Computed values

[r2SCAN+rVV10 on rev-vdW-DF2 geometries] clean Ru(0001), ordered monolayer of the carboxylic acid C3H6O2 (R-COOH → RCOO* + ½ H2, R = ethyl) (remark: not checked against measurements; a small difference, which magnifies errors): reaction energy per added molecule (on going from 3.97 to 4.54 per nm², negative if favourable) = -2.6 eV, reaction energy per added molecule (on going from 4.54 to 5.29 per nm², negative if favourable) = -1.5 eV